| formula | system | theory | remark | result |
|---|---|---|---|---|
| diffusion of the Al self-interstitial along the coincidence interface of Al-terminated θ-CuAl2(001) with TiN(001) | matched at 1:4 surface cells, rotated by 0°, TiN strained by 0.3% and 0.3% | r2SCAN meta-GGA | this method missed its lab check; an idealized interface; the defect's lowest form includes an antisite, and might come apart | segregation energy from the same defect in bulk CuAl2 (negative if bound) -1.04 eV |
| AlMe2Cl adsorbed on fluorinated bixbyite In2O3(111), with 10.1 F per nm² | intact molecule, surface coverage 0.56 nm^-2 | ωB97M-V//r²SCAN+rVV10 | not checked against measurements; one of several forms of this termination; a bond of the surface opens | adsorption energy (against half a free [AlMe2Cl]2 molecule) -1.83 eV |